First-principles data

cubic Cs$_{2}$KIrF$_{6}$ in Fm-3m, No. 225, (110) surface, slab thickness = 6.4 Å; PBEsol; γ$_{surf}$ 0.3 J m⁻²
AgAuCuSn in P21/m, (010) surface, 9.0 Å film; r2SCAN; γ$_{surf}$ 0.8 J m⁻²
orthorhombic FrAuSe in Cmcm, No. 63, (100) surface, slab thickness = 3.6 Å; HSE06; EA 2.1 eV
triclinic VNICl$_{3}$ in P-1, No. 2, two-dimensional structure, N = 2 layers; HSE06+D3; EA 4.8 eV
monoclinic Zn$_{2}$Hg$_{3}$SeTe$_{4}$ in C2, No. 5; PET-OMat-S+D3(BJ) (machine-learned potential); G$_{H}$ 16.46 GPa; modulus of elasticity (Hill average) 43.91 GPa; highest zone-center phonon frequency of the computed cell 206.0 cm-1; mixing enthalpy with respect to I-4 Zn$_{5}$SeTe$_{4}$ and I-4 Hg$_{5}$SeTe$_{4}$ 3.910 meV per atom; ν (Hill average) 0.334; polycrystalline longitudinal sound velocity 3.049 km s⁻¹
Sc3ZnAl2 in P4/mmm, Li substituting for Zn, 1 in 4; r2SCAN+D3(BJ)-ATM+SOC; DOS near E$_{F}$ (about ±0.4 eV) 0.537 states/eV per atom
tetragonal Mg$_{3}$MnO$_{4}$ in I4/mmm, No. 139, (100) surface, slab thickness = 6.4 Å; BEEF-vdW (remark: not the ground state); ionization potential 2.7 eV
RaAg2SnSe4 in I222; r2SCAN; a-axis lattice constant 7.116 Å; b 7.712 Å; c-axis length 8.659 Å
orthorhombic U$_{4}$B$_{3}$C$_{5}$ in Pmm2, No. 25; SCAN (remark: doubtful: it includes the strain energy of another functional's geometry); E$_{f}$ -0.3 eV/atom
ZrTi2Te6 in P-31m, Mo substituting for Ti, 1 in 6; r2SCAN-L; DOS near E$_{F}$ (about ±0.4 eV) 0.527 states/eV per atom
cubic IrSn$_{2}$ in Fm-3m, No. 225, point defect Rh$_{Ir}$, substitution level 1/8; r2SCAN; DOS near E$_{F}$ (about ±0.4 eV) 0.404 states/eV per atom
rhombohedral Hf$_{3}$ZrCN$_{2}$ in R3m, No. 160, point defect O$_{N}$ (next to 6 Hf), substitution level 1/8; MACE-MPA-0 (machine-learned potential); energy of substitution -1.4 eV
orthorhombic ScIn$_{2}$N$_{3}$ in Immm, No. 71, (010) surface, slab thickness = 4.6 Å; r2SCAN+rVV10+SOC; EA 3.4 eV
trigonal LaPdPb in P31m, No. 157, point defect In$_{Pb}$, substitution level 1/9; r2SCAN; a-axis lattice constant 7.833 Å; c-axis length 4.214 Å; average nearest-neighbor distance at the 4-coordinate dopant site 2.891 Å; per-atom volume change ΔV/V$_{0}$ -0.513 %
hexagonal Nb$_{2}$IrAl$_{3}$ in P6$_{3}$/mmc, No. 194, (10-10) surface, slab thickness = 4.5 Å; r2SCAN+SOC; γ$_{surf}$ 2.1 J m⁻²
Ti2Al in I4/mmm, neutral Al vacancy, 27-atom cell; PBEsol; DOS near E$_{F}$ (about ±0.4 eV) 0.918 states/eV per atom
orthorhombic CuSn$_{2}$ in Pnma, No. 62, (100) surface, slab thickness = 8.0 Å; SG4; DOS near E$_{F}$ (about ±0.2 eV) 0.477 states/eV per atom
orthorhombic Ni$_{3}$Pd$_{3}$AgBi in Amm2, No. 38; LDA; magnetic moment per atom 0.0 μ_B/atom
tetragonal Ge$_{4}$SiC in I-4m2, No. 119, point defect Sb$_{Ge}$ (next to 2 C and 2 Ge), substitution level 1/20; LDA; energy of substitution 0.9 eV
orthorhombic Hf$_{3}$Ni$_{2}$Ge$_{3}$ in Cmcm, No. 63; HSE06; bulk modulus B$_{0}$ 166 GPa
Sr4Mg3Al in P4/mmm, neutral Mg-on-Sr antisite (8-fold site), 32-atom cell, from the pure elements; BEEF-vdW (remark: doubtful: it includes the strain energy of another functional's geometry); formation enthalpy 0.5 eV
orthorhombic LiAlSi$_{2}$O$_{6}$ in C222, No. 21, neutral point defect Al$_{i}$, supercell of 40 atoms; r2SCAN; total spin magnetic moment of the cell 1 Bohr magnetons; maximum local spin moment 0.058 Bohr magnetons
monoclinic Co$_{6}$Hf$_{2}$ZrSi$_{6}$ in C2/m, No. 12, point defect Fe$_{Co}$ (site 2 of 2), substitution level 1/12; r2SCAN; a-axis lattice constant 14.19 Å; b 5.257 Å; c-axis length 5.440 Å; average nearest-neighbor distance at the 4-coordinate dopant site 2.210 Å; per-atom volume change ΔV/V$_{0}$ 0.188 %
Cu3Au-type VIr$_{3}$; SOGGA; DOS near E$_{F}$ (about ±0.4 eV) 0.645 states/eV per atom